Simulation summary

| Formula | Space group | Case | Theory | Remark | Specific surface energy [J m⁻²] | experiment |
|---|---|---|---|---|---|---|
| (0001)-oriented hexagonal Ti$_{3}$Sn surface | - | film thickness 9.4 Å | LDA | doubtful: it includes the strain energy of another functional's geometry | 1.82 | - |
| FeAl | Pm-3m | (110) surface, 10.1 Å film | GGA-PBE | doubtful: it includes the strain energy of another functional's geometry | 1.92 | - |
| (010)-oriented HfPtSi$_{2}$ surface | Pmc2$_{1}$ | film thickness 20.4 Å | optB88-vdW | doubtful: it includes the strain energy of another functional's geometry | 2.56 | - |
| InTe (indium(II) telluride) | C2/m | (100) surface plane, film thickness 11.5 Å | GGA-PBEsol | - | 0.46 | - |
| (001)-oriented ordered RuGe$_{0.5}$Si$_{0.5}$ surface | P2$_{1}$ | film thickness 14.5 Å | AM05 | doubtful: it includes the strain energy of another functional's geometry | 2.45 | - |
| (010)-oriented Au$_{2}$Ag surface | Immm | film thickness 10.2 Å | EAM (force field) | - | 1.03 | - |
| (100)-oriented GeSi$_{2}$N$_{4}$ surface | P2$_{1}$/m | film thickness 13.5 Å | GGA-PBEsol | - | 2.19 | - |
| (11$\bar{2}$0)-oriented HfTiTaN$_{3}$ surface | P3m1 | film thickness 4.6 Å | r²SCAN | doubtful: it includes the strain energy of another functional's geometry | 2.70 | - |
| (100)-oriented CaCoNiP$_{2}$ surface | I$\bar{4}$m2 | film thickness 7.7 Å | GGA-PBEsol | - | 1.43 | - |
| (010)-oriented Ga$_{3}$As$_{2}$Sb surface | Imm2 | film thickness 6.2 Å | MACE-MPA-0 (machine-learned potential) | - | 0.58 | - |
| TiMoPt2Ni2 | Cm | (010) surface, 8.2 Å film | GGA-PBEsol | - | 2.65 | - |
| (001)-oriented WMo$_{2}$Si$_{6}$ surface | C222 | film thickness 19.7 Å | RPBE | doubtful: it includes the strain energy of another functional's geometry | 1.84 | - |
| (001)-oriented Ta$_{2}$VSi$_{6}$ surface | C222 | film thickness 6.5 Å | GGA-PBE | - | 2.30 | - |
| LuPd3 | Pm-3m | (111) surface, 4.6 Å film | GGA-PBEsol | - | 1.67 | - |
| CoP2 | P21/c | (010) surface, 11.1 Å film | PET-MAD-S 1.6+D3(BJ) (machine-learned potential) | - | 2.02 | - |
| K$_{2}$Te (dipotassium telluride) | Fm$\bar{3}$m | (111) surface plane, film thickness 4.8 Å | r²SCAN | - | 0.16 | - |
| (11$\bar{2}$0)-oriented SnGeSeTe surface | R3m | film thickness 6.3 Å | r²SCAN+SOC | doubtful: it includes the strain energy of another functional's geometry | 0.34 | - |
| (111)-oriented face-centered cubic copper surface | - | film thickness 8.4 Å | PBE+D3 | - | 2.20 | Cu (Fm-3m): mean surface energy 1.725 J/m² (crystal-vapor) |
| HfWN2 | P-6m2 | (11-20) surface, 5.9 Å film | GGA-PBE | - | 2.36 | - |
| Ti2N2O | Cc | (010) surface, 7.7 Å film | LDA | doubtful: it includes the strain energy of another functional's geometry | 1.52 | - |
| (11$\bar{2}$0)-oriented V$_{2}$CP MAX phase surface | - | film thickness 6.1 Å | PET-OMat-S (machine-learned potential) | - | 2.33 | - |
| (110)-oriented HfZr$_{2}$CN$_{2}$ surface | I4mm | film thickness 9.2 Å | SevenNet-l3i5 (machine-learned potential) | - | 1.34 | - |
| (100)-oriented ordered Zr$_{0.5}$Ti$_{0.5}$O$_{2}$ surface | I$\bar{4}$m2 | film thickness 5.9 Å | rigid-ion Morse (force field) | - | 1.74 | - |
| (11$\bar{2}$0)-oriented WZ aluminium arsenide surface | - | film thickness 4.0 Å | GGA-PBE | - | 0.55 | - |
| LiCu3 | I4/mmm | (100) surface, 7.3 Å film | PBEsol+D3(BJ) | doubtful: it includes the strain energy of another functional's geometry | 2.03 | - |
| (001)-oriented orthorhombic SrCuO$_{2}$ surface | - | film thickness 6.0 Å | LDA | - | 1.37 | - |
| (100)-oriented Mg$_{2}$SnSiN$_{4}$ surface | I$\bar{4}$ | film thickness 7.1 Å | PET-MAD-S 1.6 (machine-learned potential) | - | 3.14 | - |
| rock-salt TiN | Fm-3m | (001) surface, 4.2 Å film | vdW-DF | doubtful: it includes the strain energy of another functional's geometry | 1.32 | - |
| TiSiO4 | I41md | (110) surface, 4.4 Å film | MACE-MPA-0 (machine-learned potential) | - | 0.69 | - |
| (110)-oriented LiRuGa$_{2}$ surface | Fm$\bar{3}$m | film thickness 4.3 Å | GGA-PBE | - | 0.91 | - |
| ScInN2 | P3m1 | (11-20) surface, 3.5 Å film | GGA-PBEsol | - | 1.43 | - |
| (100)-oriented TaAsP surface | C2/m | film thickness 4.0 Å | PET-OMat-S (machine-learned potential) | - | 0.90 | - |